First-principles data

gaseous Rh(CO)(CNMe), name: carbonyl(methyl isocyanide)rhodium
functional: PBE0-D3(BJ)//ωB97X-D3(BJ)
remark: not checked against measurements
IE_v: 6.82 eV
electron affinity (vertical): 0.69 eV
electron affinity E(optimized neutral) − E(optimized anion): 1.42 eV
vertical detachment energy (VDE) of the anion: 2.14 eV